DFT results

* FeMnCr (#156): r2SCAN meta-GGA quadrupole coupling size (Mn) 4.99 MHz, highest NQR line (Mn) 1.50 MHz, field gradient Vzz (Fe) -0.29 ×10²¹ V/m², field gradient's asymmetry (Fe) 0.00
* Au2MnAl (P4/mmm): r2SCAN meta-GGA quadrupole coupling size (Al) 3.95 MHz, highest NQR line (Al) 1.19 MHz
* LaPtGa (Pnma): r2SCAN meta-GGA quadrupole coupling size (Ga) 19.5 MHz, highest NQR line (Ga) 10.3 MHz
* In₃La₁₀Sb₃ (#189): r2SCAN meta-GGA quadrupole coupling size (Sb) 84.3 MHz, highest NQR line (Sb) 22.8 MHz
* Na4LiIO6 (C2/m): r2SCAN meta-GGA quadrupole coupling size (I) 102 MHz, highest NQR line (I) 30.6 MHz
* MnCoNi14 (Amm2): r2SCAN meta-GGA quadrupole coupling size (Co) 48.2 MHz, highest NQR line (Co) 10.2 MHz
* VCrSe₃ (#11): r2SCAN meta-GGA quadrupole coupling size (V) 3.55 MHz, highest NQR line (V) 0.734 MHz
* CaCo2Ga3 (Cmcm): r2SCAN meta-GGA quadrupole coupling size (Co) 11.5 MHz, highest NQR line (Co) 2.43 MHz
* AlIn₄Mg₃Ba₂ (#115): r2SCAN meta-GGA quadrupole coupling size (Al) 2.12 MHz, highest NQR line (Al) 0.637 MHz
* hexagonal CsMgPO₄·6H₂O: r2SCAN+rVV10 quadrupole coupling size (Mg) 0.670 MHz, highest NQR line (Mg) 0.201 MHz, field gradient Vzz (P) 0.36 ×10²¹ V/m², field gradient's asymmetry (P) 0.00
* MoLiRbCl₆ (#5): r2SCAN+U+rVV10 quadrupole coupling size (Li) 0.033 MHz, highest NQR line (Li) 0.017 MHz, field gradient Vzz (Mo) -14.8 ×10²¹ V/m², field gradient's asymmetry (Mo) 0.04, quadrupole coupling size (Mo) 7.86 MHz, highest NQR line (Mo) 2.36 MHz
* Sr2Pt3GaAl4 (P-4m2): r2SCAN meta-GGA quadrupole coupling size (Ga) 29.0 MHz, highest NQR line (Ga) 14.5 MHz
* Mo₄Bi₂LiRbO₁₆ (#15): r2SCAN meta-GGA quadrupole coupling size (Li) 0.138 MHz, highest NQR line (Li) 0.071 MHz, field gradient Vzz (Bi) 11.6 ×10²¹ V/m², field gradient's asymmetry (Bi) 0.95, quadrupole coupling size (Bi) 118 MHz, highest NQR line (Bi) 18.2 MHz
* CrSbTe3 (Pnma): r2SCAN+rVV10 quadrupole coupling size (Sb) 191 MHz, highest NQR line (Sb) 56.3 MHz
* CsIBr₄ (#15): r2SCAN+rVV10 quadrupole coupling size (I) 2586 MHz, highest NQR line (I) 776 MHz
* TiCaTeO₆ (#149): r2SCAN meta-GGA quadrupole coupling size (O) 5.66 MHz, highest NQR line (O) 1.67 MHz